Calculated properties

formula & case & method & remark & polarization change across the domain wall, O staying in its cation tetrahedron [μC/cm2] \\
\hline
180° domain wall of (010) orientation in ZrO2 in its polar orthorhombic Pca2_1 structure & with the tetragonal pattern reversed and the polar layers shifted by half a cell, strained across the polar axis by -1.5% along a and 0% along b & r2SCAN & not checked against measurements & 108.4 \\
180° domain wall of (010) orientation in HfO2 in its polar orthorhombic Pca2_1 structure & with the tetragonal pattern reversed and the polar layers shifted by half a cell, strained across the polar axis by 0% along a and -1.5% along b & PBEsol & not checked against measurements & 113.5 \\